Simulation summary

According to harmonic transition-state theory on rev-vdW-DF2, BCl₂(ads) → BCl(ads) + Cl(ads) on the Rh(111) surface (remark: this method missed its lab check on barriers) has a log10 of the forward rate constant in s⁻¹ at 200 °C of 11.2, a log10 of the forward rate constant in s⁻¹ at 300 °C of 11.5, a log10 of the forward rate constant in s⁻¹ at 400 °C of 11.8 and a log10 of the reverse reaction rate per site in s⁻¹ at unit coverages and 300 °C of 3.8. According to PBE0-D3(BJ)//ωB97X-D3(BJ), dissociative electron attachment to gas-phase SiHFCl yielding H⁻ and SiFCl (remark: not checked against measurements) has a thermodynamic threshold energy at 0 K of 1.37 eV.